Compound; Space group; Functional; Result
rhombohedral Ca2Rh3Si; R-3m; r2SCAN; "electrons per atom (filled shells, Rh 4d) 8.6; band centre from the Fermi level (filled shells, Rh 4d) -2.25 eV; electrons per atom (filled shells, Si 3p) 3.0; band centre from the Fermi level (filled shells, Si 3p) -3.55 eV"
rhombohedral Sc6NbO12; R-3; r2SCAN; "electrons per atom (filled shells, Sc 3d) 1.2; band centre from the Fermi level (filled shells, Sc 3d) -2.33 eV; electrons per atom (filled shells, Nb 4d) 2.5; band centre from the Fermi level (filled shells, Nb 4d) -3.59 eV; electrons per atom (filled shells, O 2p) 4.9; band centre from the Fermi level (filled shells, O 2p) -1.87 eV"
Pb3Bi2F12; P1; r2SCAN; "electrons per atom (filled shells, Pb 6s) 1.9; band centre from the valence band top (filled shells, Pb 6s) -4.30 eV; electrons per atom (filled shells, Pb 6p) 0.7; band centre from the valence band top (filled shells, Pb 6p) -3.12 eV; electrons per atom (filled shells, Bi 6s) 1.8; band centre from the valence band top (filled shells, Bi 6s) -7.41 eV"
tetragonal Mg4PdCu; I422; r2SCAN; "electrons per atom (filled shells, Pd 4d) 9.7; band centre from the Fermi level (filled shells, Pd 4d) -3.49 eV; electrons per atom (filled shells, Cu 3d) 9.9; band centre from the Fermi level (filled shells, Cu 3d) -3.21 eV"